First-principles data

HCl on F-terminated monoclinic ZrO₂(1̄11), 18.0 F per nm², intact molecule, surface coverage 0.75 nm^-2
functional: r2SCAN+rVV10
remark: the surface is metastable, as it has a lower form; a bond of the surface opens
minimum Cl-Zr distance between adsorbate Cl and surface Zr: 3.04 angstrom
minimum H-bond length, adsorbate Cl-H···F (H···acceptor distance): 1.74 angstrom
largest change in Cl-H bond length on adsorption: 0.023 angstrom

β-Si3N4(0001) with 6.0 NH2 and 6.0 NH per nm², band of the antisymmetric N-H stretch of weakly hydrogen-bonded NH2 bonded to Si (5 modes per cell) at the reacting site after the step N-H* + MoCl5 → N-MoCl4* + HCl, 1.5 nm² cell
functional: rev-vdW-DF2
remark: not checked against measurements; the product may have lower forms
IR intensity per cell with the field normal to the surface: 21 km/mol

Mo monomer on Ru(0001) with a quarter of the first-layer atoms replaced by Ni
functional: transition-state theory on r2SCAN+rVV10
remark: not checked against measurements; the added element's arrangement is assumed
k_hop per path along the easiest direction (T = 25 °C): 0.13 s⁻¹
k_hop per path along the easiest direction (T = 100 °C): 65 s⁻¹
k_hop per path along the easiest direction (T = 250 °C): 74000 s⁻¹
k_hop per path along the easiest direction (T = 400 °C): 3.7e+06 s⁻¹

bare (001) surface of the monoclinic polymorph of HfO₂, ordered monolayer of the carboxylic acid C13H26O2 (R-COOH → RCOO* + H*, R = dodecyl, H* on a surface anion), molecular coverage 3.79 nm⁻², 1 per periodic cell
functional: rev-vdW-DF2
remark: not checked against measurements; includes a rearrangement of the surface
energy change per molecule on reaction of the gas with the uncoated surface (negative if energy is released): -3.33 eV
monolayer formation energy per unit area from the uncoated surface and the gas (negative if favourable): -12.6 eV/nm²

VO(H₂O₂)(O₂)₂⁻ (aq), roughly pentagonal pyramidal, singlet, ligand bound by 4 O and 1 OH, protonated at O and coordinated O; ligand, in any protonation state: peroxide
functional: ωB97M-V/SMD//B3LYP-D4 with no outer waters
highest occupied orbital eigenvalue εH: -9.058 eV
LUMO energy level (E_LUMO, potentially a diffuse state): 0.555 eV
gas-to-solution transfer energy (continuum solvent model): -296.4 kJ/mol
μ about the COM: 7.82 D

bare Si₀.₅Ge₀.₅(100) in the p(2×2) buckled-dimer reconstruction, reaction PH2(tBu) → PH2* + tBu* (PH2(tBu) = (tert-butyl)phosphine), in-plane cell area 1.22 nm², pressure of the gas 10 Pa
functional: transition-state theory on optB88-vdW//r2SCAN+rVV10
remark: r2SCAN+rVV10 missed its lab check on sticking probabilities; a lower path may exist; one random arrangement of the alloy; with estimated vibrations
log10 k_fwd (k_fwd in s⁻¹, adsorbed reactant) at 250 °C: -10.9

non-crystalline InGaZnO₄, In atom (bonded to 5 O; 3.05 Å from the defect) at an O vacancy holding two H (charge 0; as two H on metals; the missing O was bonded to 2 Ga and 1 Zn; nearest metals Ga at 1.9 Å, Zn at 2.1 Å, Ga at 2.5 Å, Ga at 3.1 Å and Zn at 3.4 Å)
functional: LAK on r2SCAN geometries
remark: such values missed their lab check, which had only other elements; a learned potential made the glass
¹¹⁵In quadrupolar coupling constant C_Q: 132 MHz

Ti-doped antipolar orthorhombic Pbca Hf₀.₅Zr₀.₅O₂ with 6.25% of the cation sites occupied by Ti, epitaxially strained to the (111) plane of the polar phase at +3% biaxial strain, in its own lowest-energy orientation, single Hf₁₅Zr₁₅Ti₂O₆₄ SQS
functional: DFT (r2SCAN)
remark: not checked against measurements
shortest lattice parameter of the pseudocubic cell: 5.081 angstrom
pseudocubic lattice parameter bpc, with apc ≤ bpc ≤ cpc: 5.127 angstrom
long-axis lattice parameter of the pseudocubic cell: 5.308 angstrom